{"compound": "rock salt magnesia", "system": "gold replacing magnesium, charge +2, spin 1/2, about D4h symmetry, nucleus: Mg with 6 O at 2.04 to 2.11 Å, 4.29 Å from the atom with the most spin, mean of 2 alike", "method": "PBEsol on HSE06 geometries", "remark": "the isotropic part lacks core polarization", "isotropic ²⁵Mg hyperfine coupling a [MHz]": -3.37, "axial ²⁵Mg hyperfine coupling b (A∥ = a + 2b) [MHz]": -0.67}
{"compound": "beta-Ga2O3", "space_group": "C2/m", "system": "Mg on Ga's site next to Si on Ga's site, charge +1, spin 1/2, on the Ga site with 4 O at a mean 1.84 Å and the Ga site with 6 O at a mean 2.00 Å, about C1 symmetry, nucleus: Mg with 6 O at 2.00 to 2.14 Å, part of the defect, 2.14 Å from the atom with the most spin", "method": "hybrid DFT (HSE06)", "remark": "the isotropic part lacks core polarization", "isotropic ²⁵Mg hyperfine coupling a [MHz]": 1.73, "axial ²⁵Mg hyperfine coupling b (A∥ = a + 2b) [MHz]": -0.27}
{"compound": "2H-aluminum nitride", "system": "germanium replacing aluminum next to magnesium replacing aluminum, charge +1, spin 1/2, about Cs symmetry, nucleus: Mg with 4 N at 1.99 to 2.20 Å, part of the defect, 2.2 Å from the atom with the most spin", "method": "hybrid DFT (HSE06)", "remark": "the isotropic part lacks core polarization", "isotropic ²⁵Mg hyperfine coupling a [MHz]": 7.97, "axial ²⁵Mg hyperfine coupling b (A∥ = a + 2b) [MHz]": -2.12}
{"compound": "monoclinic hafnia", "space_group": "No. 14", "system": "fluorine replacing oxygen next to magnesium replacing hafnium, charge 0, spin 1/2, on the O site with 3 Hf at a mean 2.08 Å, about C1 symmetry, nucleus: Mg with 1 F at 2.07 Å and 6 O at 2.13 to 2.40 Å, part of the defect, 2.17 Å from the atom with the most spin", "method": "DD-PBE0 on HSE06 geometries", "remark": "this charge is never the stable one; the isotropic part lacks core polarization", "isotropic ²⁵Mg hyperfine coupling a [MHz]": 2.10, "axial ²⁵Mg hyperfine coupling b (A∥ = a + 2b) [MHz]": -0.26}
{"compound": "h-boron nitride", "space_group": "No. 194", "system": "magnesium replacing boron, at the measured lattice, charge 0, spin 1/2, about C1 symmetry, nucleus: Mg with 4 N at 1.90 to 2.17 Å, part of the defect, 1.99 Å from the atom with the most spin", "method": "DD-PBE0 on HSE06 geometries", "remark": "the isotropic part lacks core polarization", "isotropic ²⁵Mg hyperfine coupling a [MHz]": 8.76, "axial ²⁵Mg hyperfine coupling b (A∥ = a + 2b) [MHz]": -0.87}
{"compound": "4H-silicon carbide", "space_group": "No. 186", "system": "magnesium replacing silicon next to vanadium replacing silicon, 4H polytype, charge -2, spin 1/2, on the quasi-cubic site of Si and the quasi-cubic site of Si, about C1 symmetry, nucleus: Mg with 4 C at 2.08 to 2.11 Å, part of the defect, 3.04 Å from the atom with the most spin", "method": "PBEsol on HSE06 geometries", "remark": "the isotropic part lacks core polarization", "isotropic ²⁵Mg hyperfine coupling a [MHz]": 0.67, "axial ²⁵Mg hyperfine coupling b (A∥ = a + 2b) [MHz]": 0.22}